At the optB86b-vdW level, a bilayer of HfSSe (Se-Hf-S from the bottom) on ZrS2 midway between AbC AbC and AbC BcA stacking (sites lettered from the bottom, anions in capitals, strained to a common lattice) (remark: not checked against measurements) shows a change in electrostatic potential from the bottom vacuum to the top vacuum of 59.9 mV. At the PBEsol level, a kink in a densely packed, square-faceted step of type A on the (111) facet of platinum (space group Fm3̄m, #225) (from the unreconstructed (659) vicinal surface, kink spacing 9.7 Å, terrace width 9.1 Å) shows a decrease in kink formation energy upon structural relaxation of 133 meV and a number of extra broken bonds per kink relative to the straight step (3.32 Å cutoff) of 1. According to rev-vdW-DF2, the reaction Cu(hfac)(vtms)* → Cu(hfac)* + vtms* on Al-terminated θ-CuAl2(001) precovered with 21.9 Cu per nm² (1.83 nm² cell, hfac: hexafluoroacetylacetonate, vtms: vinyltrimethylsilane, SiC5H12) (remark: this method missed its lab check on clean surfaces' barriers; the surface itself rearranges; counts from the reactant's rearranged layer; the layer is metastable) has an apparent activation barrier, referenced to the gas-phase reactant of -1.90 eV. At the optB86b-vdW on r2SCAN geometries level, interstitial Ru (Ruᵢ) diffusion in tantalum diboride (space group P6/mmm, #191) (remark: not checked against measurements) shows a migration energy in the (001) plane of 3.79 eV, an E_m (3D), upper bound of 3.99 eV, a formation energy of the highest transition state for Ru migration, referenced to bulk Ru of 10.00 eV, a ΔE (true interstitial − most stable form, on a host atom's site) of 3.61 eV and an interstitial migration energy E_m along a path that never takes a substitutional site of 0.19 eV. At the RPBE on rescaled rev-vdW-DF2 geometries level, an adatom of nitrogen on the Ti₅Si₃(0001) surface terminated by a mixed silicon–titanium layer (2.1 N atoms per nm², energetically preferred site) (remark: the same calculation in rev-vdW-DF2 missed its lab check on pure metals) shows a N adsorbate formation energy relative to NH₃(g) less 3/2 H₂(g) (negative means exothermic) of -1.27 eV. At the LAK on r2SCAN geometries level, an O atom (bonded to 4 In; 2.28 Å from the defect) at an O vacancy (charge +2; the missing O was bonded to 4 In; nearest metals In at 2.1 Å, In at 2.2 Å, In at 2.4 Å, In at 2.6 Å and In at 3.5 Å) in amorphous In-Ga oxide (In:Ga = 3:1) (remark: such values missed their lab check; a learned potential made the glass; the structure isn't a minimum in HSE06) shows a nuclear quadrupole coupling constant C_Q of ¹⁷O of 2.99 MHz. According to HSE06, the (Sn_Ga + Fe_Ga) complex in α-gallium nitride (charge +1, spin 5/2, about Cs symmetry, nucleus: Fe with 4 N at 1.95 to 1.99 Å, part of the defect and with the most spin) has a N↑ − N↓ in the atom's Voronoi cell of 4.133 electrons, a PAW-sphere s spin population of the atom of 0.017 electrons, a p-orbital spin population in the atom's PAW sphere of 0.091 electrons and a d-orbital spin population in the atom's PAW sphere of 3.931 electrons. At the LC-ωPBE-D3(BJ)/SMD//B3LYP-D4 level, the wet-chemical oxidation of the Ge-Si bond of the SiGe model cluster GeH₃-SiH₃ by AcOOH with HF in water (3 extra explicit H2O, preassociated etchant at 1 mol/L, concerted oxidation) (remark: this method missed its lab check; the change with temperature is unreliable; ωB97M-V's barriers for Ge and SiGe are far above those from measured etch rates) shows a log10 k (Eyring, per bond, k in s⁻¹, 80 °C, 1 M preassociated etchant) of -9.0. At the LC-ωPBE level, an AsGaIn≡As• centre near the interface of Al₂O₃ on As-terminated In₀.₅Ga₀.₅As(001) (1.3 Å into the In0.5Ga0.5As from interface 1, the upper As-terminated (001) face of In0.5Ga0.5As against Al2O3, total charge 0, reaction: As• + NH3 → As-NH2 + H) (remark: one path at one site in one model; the dangling bond's spin starts on another atom; the molecule starts bonded to another atom; the released atom ends up bonded, not free; an end point may not be fully relaxed; may include a change elsewhere in the stack; more than one step, with one saddle converged; not checked against measurements) shows an activation energy of the forward reaction of 3.32 eV. According to DD-r2SCAN, Ga on As's site next to Te on As's site in zinc-blende GaAs (space group F-43m) (in its lowest form at each charge) (remark: the spin is unsure) has a lowest diagonal component of the elastic dipole tensor in its principal axes, for charge state +1 and a Fermi level at the valence band edge (positive if it swells the crystal) of 3.0 eV, a middle eigenvalue of the elastic dipole tensor, charge state +1, E_F at the valence band maximum (positive for lattice expansion) of 12.2 eV and a largest eigenvalue of the defect force-dipole tensor at charge +1, with the Fermi level at the valence band edge (positive when the defect expands the lattice) of 13.1 eV. According to PBE0-D3(BJ)//ωB97X-D3(BJ), the gas-phase oxidative addition Pt(CH3)2(cod) + HBr → PtH(CH3)2(cod)Br (cod: 1,5-cyclooctadiene) (remark: the same calculation in ωB97M-V missed its lab check on transition metals' reaction enthalpies; the path may end in a higher isomer of the product) has a H(products) − H(reactants) at 298 K of -28.1 kJ/mol. At the level of a mean-field microkinetic model on optB88-vdW//rev-vdW-DF2 (worse than guessing on published processes), thermal ALD of ScSi on Sc/Si-terminated ScSi(010) (axes c < a < b) from ScCl3, then Si2Cl6, then H2 (doses: 10 Pa for 2 s then 100 Pa for 10 s then 100 Pa for 10 s, with 5 s purges) (remark: this model missed its lab check; the model has no silicide that is richer in Si; some by-products' volatility is assumed; saturation is unsure, as dense layers rebuild the surface; no growth of ScSi; that may be false, as this functional puts deposition too far uphill) shows a net Sc gain per ALD cycle at a substrate temperature of 200 °C of 0.00 atoms/nm², a net Sc gain per ALD cycle at a substrate temperature of 300 °C of 0.00 atoms/nm² and a net Sc gain per ALD cycle at a substrate temperature of 400 °C of 0.00 atoms/nm².